DFT results

GeSi3 (space group P-4m2, #115), S_Ge, an ordered alloy by r2SCAN with HSE06 band edges (remark: a further charge may be stable; this method missed its lab check) => most positive stable charge 2 e, lowest charge state that is stable 0.00 e
the gas-phase reaction MoH5 → MoH4 + H by ωB97M-V//PBE0-D3(BJ) (remark: not checked against measurements) => BDE at 298 K 207.0 kJ/mol, Gibbs free energy change of the reaction at 298 K and 1 bar 179 kJ/mol, Gibbs free energy change of the reaction at 500 K and 1 bar 159 kJ/mol, Gibbs free energy change of the reaction at 700 K and 1 bar 138 kJ/mol
CCHCHCHCCHO adsorbate on Mo(111) by RPBE//rev-vdW-DF2 (remark: the same calculation in rev-vdW-DF2 missed its lab check) => ΔEf (vs. CH4(g), H2O(g), H2(g)) 7.02 eV
zinc(II) oxide, V_O–Cu_Zn pair, in its lowest form at each charge by DD-r2SCAN (remark: not checked against measurements) => lowest diagonal component of the elastic dipole tensor in its principal axes, for charge state -1 and a Fermi level at the valence band edge (positive if it swells the crystal) -12.7 eV, intermediate principal value of the force dipole tensor (elastic dipole, positive for dilation of the crystal) in the -1 charge state, EF at the valence band top -11.3 eV, maximum eigenvalue of the elastic dipole tensor Pij for q = -1 and EF = E_VBM (positive = expansive) -9.4 eV
silicon, Mg_Si, charge 0, spin 1, about C3v symmetry, nucleus: Mg with 4 Si at 2.49 to 2.61 Å, part of the defect, 2.58 Å from the atom with the most spin by HSE (remark: rough, as it's sensitive to the k-mesh) => CQ(²⁵Mg) -13.5 MHz, EFG asymmetry parameter η 0.00
gas-phase dissociative ionization e⁻ + GeHMe3 → GeHMe2 + CH3⁺ + 2 e⁻ by PBE0-D3(BJ)//ωB97X-D3(BJ) (remark: not checked against measurements) => Eth (thermochemical, 0 K) 13.30 eV
polar Pca21 ZrO2 containing 6.25 Sr atoms per 100 cation sites and 3.12 compensating vacancies per 100 O sites (dopants successively filling adjacent cation sheets normal to [001]), stress-free, Zr30Sr2O62 cell, single domain, axis 1 the long one and 3 along the polarization as counted from fluorite by DFT-LDA (remark: not checked against measurements) => e31 0.11 C m⁻², e32 -2.33 C m⁻², e15 0.05 C m⁻², e24 0.75 C m⁻²
t-phase Hf0.5Zr0.5O2 (P42/nmc) with 12.5% Sc (cation-site basis) and 3.12% compensating O vacancies (O-site basis), clamped to the polar phase's (111) plane at 0% biaxial strain, in its own lowest orientation, one quasi-random Hf14Zr14Sc4O62 cell by GGA-PBEsol (remark: not checked against measurements) => average high-frequency dielectric constant ε∞ 5.29